Calculated properties

Compound, Symmetry, System, Functional, Remark, Result
TiIr₂Al, #123, -, LDA, -, D(E) averaged from about 0.2 eV below to about 0.2 eV above EF 0.402 states/eV per atom; avg. Fermi velocity vF 5.101 10⁵ m/s
La2MnTiO6, Fm-3m, -, PBE, -, D(E) averaged from about 0.2 eV below to about 0.2 eV above EF 0.297 states/eV per atom; spin polarization ratio near the Fermi energy -97.42 %; largest local spin magnetic moment μ_spin 1.331 μ_B
HfSeTe, P-6m2, -, r2SCAN+rVV10, -, D(E) averaged from about 0.2 eV below to about 0.2 eV above EF 0.233 states/eV per atom
Fe₂CoPt₂Ir₃, #25, -, PBE, -, D(E) averaged from about 0.2 eV below to about 0.2 eV above EF 0.974 states/eV per atom; spin polarization ratio near the Fermi energy 14.35 %; largest local spin magnetic moment μ_spin 3.012 μ_B
FeB-type MnB, Pnma, at 4.5 GPa, PBEsol, -, D(E) averaged from about 0.2 eV below to about 0.2 eV above EF 0.598 states/eV per atom; spin polarization ratio near the Fermi energy 32.43 %; largest local spin magnetic moment μ_spin 1.699 μ_B
tantalum disulfide, -, "freestanding sheet, biaxial in-plane strain ε = +4%", PBEsol+SOC, -, D(E) averaged from about 0.2 eV below to about 0.2 eV above EF 0.766 states/eV per atom; energy relative to the unstrained structure 46.70 meV/atom; mean in-plane stress (σxx + σyy)/2 (negative in compression) 5.626 N/m
Cu₂IrGa, #225, -, PBEsol, -, D(E) averaged from about 0.2 eV below to about 0.2 eV above EF 0.448 states/eV per atom; avg. Fermi velocity vF 6.812 10⁵ m/s
cubic lanthanum trihydride, -, -, PBEsol+SOC, -, D(E) averaged from about 0.2 eV below to about 0.2 eV above EF 0.034 states/eV per atom
WZrS₂Te₂, #187, -, LDA (VWN), -, D(E) averaged from about 0.2 eV below to about 0.2 eV above EF 0.593 states/eV per atom
CoNiB, Fmmm, -1.2% biaxial strain in the (100) plane, PBEsol, -, D(E) averaged from about 0.2 eV below to about 0.2 eV above EF 0.795 states/eV per atom; spin polarization ratio near the Fermi energy -18.02 %; largest local spin magnetic moment μ_spin 0.550 μ_B; energy relative to the unstrained structure 4.287 meV/atom; mean in-plane stress σ∥ (positive = tensile) -6.896 GPa
HfNb, #12, -, PBE, -, D(E) averaged from about 0.2 eV below to about 0.2 eV above EF 1.157 states/eV per atom
NiCuAl₂, #123, -, LDA, -, D(E) averaged from about 0.2 eV below to about 0.2 eV above EF 0.225 states/eV per atom; avg. Fermi velocity vF 9.479 10⁵ m/s
FePdB2, Amm2, on the lattice of FeNiB2, PBE, -, D(E) averaged from about 0.2 eV below to about 0.2 eV above EF 0.380 states/eV per atom; avg. Fermi velocity vF 3.687 10⁵ m/s; spin polarization ratio near the Fermi energy -1.06 %; largest local spin magnetic moment μ_spin 1.057 μ_B
Ti₂NbVN₄, #12, (100) plane strained biaxially by +0.8%, r²SCAN, -, D(E) averaged from about 0.2 eV below to about 0.2 eV above EF 0.450 states/eV per atom; energy relative to the unstrained structure 1.801 meV/atom; mean in-plane stress σ∥ (positive = tensile) 3.954 GPa
MoN, P63mc, -, PBE, doubtful, D(E) averaged from about 0.2 eV below to about 0.2 eV above EF 0.749 states/eV per atom; avg. Fermi velocity vF 3.626 10⁵ m/s
CoPd₂Ni, #10, -, PBEsol, -, "D(E) averaged from about 0.2 eV below to about 0.2 eV above EF 1.356 states/eV per atom; avg. Fermi velocity vF 2.480 10⁵ m/s; spin polarization ratio near the Fermi energy -76.94 %; largest local spin magnetic moment μ_spin 1.934 μ_B; Drude ħω_p (rms average over x, y and z) 6.089 eV; direction-averaged resistivity scaling figure of merit (ρ0λ) 6.181 10⁻¹⁶ Ω m²"
CuAl4, Ccce, at 7.5 GPa, PBEsol, -, D(E) averaged from about 0.2 eV below to about 0.2 eV above EF 0.310 states/eV per atom
LiWO₃, #167, -, r2SCAN+D3(BJ), -, D(E) averaged from about 0.2 eV below to about 0.2 eV above EF 0.272 states/eV per atom; Hill-averaged shear modulus GH 101.0 GPa; Young's modulus (Voigt–Reuss–Hill average) 252.0 GPa; elastic modulus C11 298.6 GPa; elastic modulus C12 61.08 GPa; elastic modulus C13 126.1 GPa
TiBiFe₂O₆, #146, pressure: 3 GPa, LAK, -, D(E) averaged from about 0.2 eV below to about 0.2 eV above EF 0.710 states/eV per atom; largest local spin magnetic moment μ_spin 3.859 μ_B
Ga₃PAsSb, #156, (0001) plane strained biaxially by -0.75%, LDA, doubtful, D(E) averaged from about 0.2 eV below to about 0.2 eV above EF 0.027 states/eV per atom
NbWS₂Te₂, #156, uniaxial [11̄00] strain of +0.8%, PBE+D3(BJ), -, D(E) averaged from about 0.2 eV below to about 0.2 eV above EF 0.636 states/eV per atom; energy relative to the unstrained structure 0.535 meV/atom; axial stress under uniaxial loading (tensile positive) 1.152 GPa
A15 trivanadium silicide, -, -, AM05, "doubtful: the average over energy may be far from the value at the Fermi level itself, and can even change the other way", D(E) averaged from about 0.2 eV below to about 0.2 eV above EF 1.497 states/eV per atom
TaSnS₃Se, -, "freestanding sheet, biaxial in-plane strain ε = +4%", PBE, -, D(E) averaged from about 0.2 eV below to about 0.2 eV above EF 0.329 states/eV per atom
SrSnNbTiO₆, #216, -, PBE+U, -, D(E) averaged from about 0.2 eV below to about 0.2 eV above EF 0.288 states/eV per atom
VW₂GeSi₅, #107, -, PW91, -, D(E) averaged from about 0.2 eV below to about 0.2 eV above EF 0.287 states/eV per atom
In₂SbBi, #99, (110) plane strained biaxially by +2.4%, PBE+D3(BJ), doubtful, D(E) averaged from about 0.2 eV below to about 0.2 eV above EF 0.315 states/eV per atom; energy relative to the unstrained structure 6.718 meV/atom
LaBr2, -, "sheet, +2% biaxial strain in its plane", r2SCAN+D3(BJ), -, D(E) averaged from about 0.2 eV below to about 0.2 eV above EF 1.533 states/eV per atom
BaFe2PAs, I4mm, -, SCAN, -, D(E) averaged from about 0.2 eV below to about 0.2 eV above EF 0.534 states/eV per atom
WNb₅, #10, -, PBEsol, -, D(E) averaged from about 0.2 eV below to about 0.2 eV above EF 1.207 states/eV per atom
InGaNAs, R3m, +3% shear strain between [0001] and [1-100], LAK, "doubtful: the k-mesh, or the interpolation on it, may be too coarse", D(E) averaged from about 0.2 eV below to about 0.2 eV above EF 0.069 states/eV per atom
Pb2Au, I4/mcm, -, PBEsol, -, D(E) averaged from about 0.2 eV below to about 0.2 eV above EF 0.345 states/eV per atom
NbSeTe, #187, -, PBE+D3(BJ), -, D(E) averaged from about 0.2 eV below to about 0.2 eV above EF 1.073 states/eV per atom; Hill-averaged shear modulus GH 15.15 GPa; Young's modulus (Voigt–Reuss–Hill average) 41.01 GPa; elastic modulus C11 86.00 GPa; elastic modulus C12 61.14 GPa; elastic modulus C13 16.49 GPa